First-principles data

Compound  Symmetry  System  Method  Remark  Result
Ti adatom at the S surface of suspended single-layer Janus 2H-MoSSe  -  -  dielectric-dependent range-separated hybrid r2SCAN  such values missed their lab check  (2+/+) defect level above the top of the valence band 0.74 eV; (2+/+) defect level below the bottom of the conduction band 1.85 eV; (+2/+1) transition level referenced to vacuum -5.59 eV; (+/0) defect level above the top of the valence band 1.25 eV; (+/0) defect level below the bottom of the conduction band 1.35 eV; (+1/0) transition level referenced to vacuum -5.09 eV
tetragonal P42/nmc HfO2 with Be substituting 3.12% of the cation sites and charge-compensating vacancies on 1.56% of the O sites  -  coherent with the (001) plane of the polar phase at 0% biaxial strain, in its own most stable orientation, one SQS supercell (Hf31BeO63)  GGA-PBEsol  the same calculation in r2SCAN+rVV10 missed its lab check; the tetragonal cell is distorted, and is tetragonal only on average  mean static dielectric constant at fixed strain 34.0; out-of-plane static dielectric constant (constant strain, c axis in plane) 37.2; minimum principal value of the static relative permittivity tensor at fixed strain 20.5; intermediate principal value of the clamped static dielectric tensor 37.2; maximum principal value of the clamped static dielectric tensor (constant strain) 44.3
B2 MgTl  Pm-3m  -  r2SCAN + Boltzmann transport with electron-phonon scattering  this method missed its lab check  resistivity due to electron-phonon scattering at 295 K 8.62 uOhm cm; λ_mfp at 295 K, from ρλ/ρe-ph 10.3 nm
monoclinic HfO2(-111) hydroxylated to 2.3 bridged and 2.3 terminal OH groups/nm²  -  surface O atom (bonded to 2 Hf, and to C of the adsorbate; 0.6 Å below the adsorbate-free surface's top heavy atom) beside intact adsorbed hexafluorobutadiene, areal coverage of 0.76 per square nanometer  HSE06 ΔSCF on r2SCAN+rVV10 geometries  its lab check passed, but had no case like this; a bond of the surface opens  O 1s core-electron binding energy (CEBE) from the adsorbate-free substrate's vacuum level on a scale anchored to one measured line 536.95 eV; O 1s binding energy shift relative to the substrate peak 1.76 eV
rock salt GaN with Mg on 25% of the cation sites and Hf on 25% of the cation sites  -  stress-free, one quasi-random Ga24Mg12Hf12N48 cell  LDA  not checked against measurements  lattice constant a 4.313 Å
amorphous InGaZnO4 (cooled at 270 K/ps)  -  Ga atom (bonded to 5 O at 1.84 to 2.11 Å), defect-free, quenched sample 6  r²SCAN  such values missed their lab check; a learned potential made the glass; the sign means little, as η is near 1  C_Q (e²qQ/h) of ⁷¹Ga 15.2 MHz; electric field gradient asymmetry parameter 0.91
sp²-bonded a-BN with one extra Ga atom  -  total cell charge +3, mean over cells of the lowest-energy site  r²SCAN  this method missed its lab check; the glass is a bond-switching model; charge or spin leaves the guest in some cells; an electronic state is unsure  dNN of Ga 1.93 Å
GeAsSe  Pnna  B on Se's site  r2SCAN+rVV10 with HSE06 band edges  a charge may not be stable  lowest value of q among the stable charge states -3 e
a-InGaO (In:Ga = 1:1)  -  O atom (neighbours Ga at 1.89 Å (which has 5 O), Ga at 1.92 Å (4 O), In at 2.26 Å (6 O), In at 2.26 Å (5 O)), quenched sample no. 4, free of defects  r²SCAN  not checked against measurements; a learned potential made the glass  O 1s binding energy shift in the initial-state approximation, relative to the O mean in the pristine film 0.80 eV
AlN(0001) with 3/4 ML NH2 and 1/4 ML NH3 on the top-layer Al atoms  -  Hf(NO3)4 adsorbed, 1.00 nm² of surface per supercell  transition-state theory on HSE06-D3(BJ)//r2SCAN+rVV10  not checked against measurements; the adsorbed molecule has a nearly broken bond; the polar slab has an unscreened field  kB T² d ln k_des/dT for molecular desorption at 250 °C 0.71 eV; log10 k_des (k_des in s⁻¹) for desorption of the intact molecule at 150 °C 11.4; log10 k_des (k_des in s⁻¹) for desorption of the intact molecule at 250 °C 13.0
the gas-phase ion-pair formation e⁻ + ZrCpBr2 → ZrCpBr⁺ + Br⁻ + e⁻  -  -  ωB97M-V//ωB97X-D3(BJ)  not checked against measurements  thermodynamic threshold (T = 0 K) 7.43 eV
Rh(111) with adsorbed cyclo-CH2CH2CH2CH2CH2CH2  -  -  detailed balance with unit sticking on rev-vdW-DF2  this method missed its lab check on binding energies  log10 of the desorption rate constant in s⁻¹ at 200 °C 7.5; log10 of the desorption rate constant in s⁻¹ at 300 °C 8.8; log10 of the desorption rate constant in s⁻¹ at 400 °C 9.8
diamond cubic Si  Fd-3m  interstitial iridium (Ir_i), lowest-energy structure taken separately for each charge  DD-r2SCAN  the spin is unsure  lowest principal value of the elastic dipole tensor for q = +1, EF = E_VBM (positive = expansive) 3.4 eV; P2 (principal elastic dipole components ordered P1 ≤ P2 ≤ P3, positive = expansive), q = +1, EF = E_VBM 7.1 eV; highest elastic dipole principal value for the defect with charge +1, Fermi level at the top of the valence band (expansion positive) 14.8 eV
beta-N4Si3  -  substitutional iridium on the silicon site (Ir_Si), net magnetization 1 μB (q = -2), 0 μB (q = -3), metastable geometry for q = -2  HSE  the spin is unsure; such energies were too low in their lab check  vertical photoluminescence energy for electron capture at charge -2 0.51 eV; vertical excitation energy from the defect level to the CBM, initial charge state -3 3.02 eV; vertical photoluminescence energy for hole capture at charge -3 2.75 eV; vertical optical ionization energy, hole to the valence band, initial charge state -2 5.26 eV
bare ruthenium(0001)  -  reaction Ru(EtCp)2 → C14H17Ru* + H* (by C-H scission; Ru(EtCp)2 = bis(ethylcyclopentadienyl)ruthenium) at a full inhibitor layer of bis(dimethylamino)dimethylsilane (bound by SiMe2(NMe2)2 → SiC6H17N2* + ½ H2; 1.9 per nm²), 1.57 nm² periodic slab, gas held at 10 Pa  transition-state theory on rev-vdW-DF2//r2SCAN+rVV10  not checked against measurements; an unconfirmed saddle; assumes that the H is carried off; the inhibitors move aside, over an unknown barrier; with estimated vibrations  log10(net TOF / s⁻¹) at 150 °C, without competing reactions -2.6; log10(net TOF / s⁻¹) at 250 °C, without competing reactions -2.4; log10(net TOF / s⁻¹) at 350 °C, without competing reactions -2.2
gas-phase reaction TaF4(OiPr) → TaF4 + OiPr  -  -  a collision-limit estimate on PBE0-D3(BJ)  not checked against measurements  maximum possible log10 k∞ at 200 °C, k∞ in s⁻¹ -29.5; maximum possible log10 k∞ at 300 °C, k∞ in s⁻¹ -21.0; maximum possible log10 k∞ at 400 °C, k∞ in s⁻¹ -15.1
adsorbed indium cluster of 4 atoms on single-layer MoS2  -  lowest-lying isomer found, unreacted with the support  HSE06+D3(BJ)//r2SCAN+rVV10  the same calculation in r2SCAN+rVV10 missed its lab check; a larger cell may hold a lower, longer shape  Eb = (E_slab + n E_atom − E_cluster/slab)/n 1.87 eV; fragmentation energy into adsorbed clusters of 2 and 2 atoms 1.02 eV
CaF2-type CoSi2  -  substitutional germanium on the cobalt site (Ge_Co)  GGA-PBEsol  not checked against measurements  triply degenerate eigenvalue of the elastic dipole tensor (> 0 for dilatation of the crystal) 13.0 eV
5-atom ruthenium cluster on the (110) surface of molybdenum  -  lowest-lying isomer found, unreacted with the support  RPBE  the same calculation in r2SCAN+rVV10 missed its lab check  −E_form per atom of the adsorbed cluster, relative to isolated adatoms (positive = stable) 0.05 eV; adatom detachment energy (one atom, final state an isolated adatom) 0.06 eV; ΔE per atom relative to bulk metal 0.16 eV; Eb = (E_slab + n E_atom − E_cluster/slab)/n 5.82 eV; fragmentation energy into adsorbed clusters of 3 and 2 atoms 0.26 eV
a-InGaZnO (In:Ga:Zn = 3:2:1)  -  O atom (bonded to 3 In at 2.10 to 2.14 Å), quenched sample no. 1, free of defects  LAK on r2SCAN geometries  such values missed their lab check; a learned potential made the glass  NQCC C_Q for ¹⁷O 4.94 MHz
clean In2O3(111) surface of the bixbyite phase  -  top In atom (originally bonded to 5 O) carrying 3 CH3COO (the surface has 3 H on its O atoms), periodic surface cell, 1.78 nm² in area  r2SCAN+rVV10  a state may be metastable  Bader charge on In 2.00 e; total Bader charge on the ligands -2.17 e; Δz of the In atom (positive outward) 1.40 Å; shortest In–surface bond length 2.05 Å; number of surface bonds retained by the In atom 2
zinc-blende GaSb  F-43m  substitutional hydrogen on the antimony site (H_Sb), q = -2, H displaced from the lattice site on relaxation, similar to a vacancy–interstitial complex, without phonon–carrier scattering  r2SCAN + T-matrix and Boltzmann transport  this method missed its lab check on dopants that give free carriers; the defect's scattering is probably a little low; rough, as an atom is too loosely held to be harmonic  lattice contribution to the thermal conductivity at 300 K with 1 × 10¹⁷ defects per cm³ 35.7 W/m·K; κ_lat(300 K) at a defect concentration of 1×10¹⁸ cm⁻³ 31.9 W/m·K; phonon contribution to the thermal conductivity at 300 K with 1 × 10¹⁹ defects per cm³ 20.7 W/m·K; lattice thermal conductivity (LTC) with 1 × 10^20 defects/cm^3 at T = 300 K 8.51 W/m·K
bare amorphous Al2O3 surface  -  reaction O-[C4H12NSi]* + HfCl4 → O-HfCl3* + [C4H12NSi]Cl* at a full inhibitor layer of (dimethylamino)trimethylsilane (bound by SiMe3(NMe2) → SiC4H12N* + CH3*; 0.9 per nm²), 1.11 nm² of surface per supercell  r2SCAN+rVV10  not checked against measurements; from a constrained structure, not a true saddle; one patch of a glass that a learned potential made  ETS − E(separated reactants) 0.00 eV; activation energy from the adsorbed state 2.43 eV
gas-phase reaction SeH(NHtBu) → SeH(NH2) + Me2C=CH2  -  -  ωB97M(2)//PBE0-D3(BJ)  not checked against measurements  Δ‡H at 298 K (one step) 276.9 kJ mol⁻¹